DFT results

r2SCAN+rVV10//rev-vdW-DF2 gives the decomposition (CH3)2NNH2* → N(CH3)2* + NH2* at 1.3 PhEt nm⁻² precoverage on Ru(0001) (1.59 nm² cell, PhEt: ethylbenzene) (remark: the same calculation in rev-vdW-DF2 missed its lab check on clean surfaces' barriers) an activation barrier relative to the adsorbed reactant of 0.44 eV.
r2SCAN+rVV10//rev-vdW-DF2 predicts that the reaction AlH3(N(CH3)3)* → AlH3* + N(CH3)3* on Mo(110) precovered with 8.0 Cl per nm² (1.12 nm² cell) (remark: the same calculation in rev-vdW-DF2 missed its lab check on clean surfaces' barriers; the layer rearranges into a higher form than its reference, and a lower one may exist; it may split as it lands; the barrier may be too high, as the path starts above the reactants' lowest state; only an estimate, as no saddle converged) has an activation barrier relative to the adsorbed reactant of 2.36 eV.
optB88-vdW//rev-vdW-DF2 predicts that SiH2Cl2* → SiH2Cl* + Cl* on the Si-terminated CoSi2(111) surface with 1.3 iPr-amd/nm² preadsorbed (1.49 nm² cell, iPr-amd: N,N'-diisopropylacetamidinate) (remark: the same calculation in rev-vdW-DF2 missed its lab check on clean surfaces' barriers) has an activation barrier relative to the adsorbed reactant of 0.98 eV, an Ea of the reverse step, with the products adsorbed apart as the reference of 1.75 eV and an energy of the activated complex relative to the reactant in the gas phase of 0.47 eV.
r2SCAN+rVV10//rev-vdW-DF2 gives the surface reaction CCCH2O_ads → CH2CC_ads + O_ads on single-crystal Ir(100) (remark: the same calculation in rev-vdW-DF2 missed its lab check) an activation barrier relative to the adsorbed reactant of 0.92 eV.